1. one Cs atom on free-standing pristine monolayer 1H-MoTe2, where it lands: r2SCAN+rVV10 Bader effective charge of Cs, positive for electron loss 0.88 e, shortest cesium–tellurium distance 3.74 Å
2. gaseous GaCl3(py), py: pyridine: PBE0-D3(BJ) d_Ga-Cl (central atom-ligand bond) 2.150 Å, d_Ga-N (central atom-ligand bond) 2.035 Å, q_IAO of the central Ga 0.77 e, Bader charge of the central Ga atom 1.68 e
3. InP in F-43m, coherent twin boundary on (111), a rotation twin, under 2% compressive biaxial strain in the plane, repeated every 34 Å: TASK on r2SCAN geometries (remark: not checked against measurements) theoretical energy gap E_g of the pristine crystal (no fault) 1.867 eV
4. AlH(CH3)2F(ads) → AlH(CH3)2(ads) + F(ads) on Al-terminated Al3Ti(110): rev-vdW-DF2 (remark: this method missed its lab check) forward barrier E_a,fwd, referenced to the adsorbed reactant 0.38 eV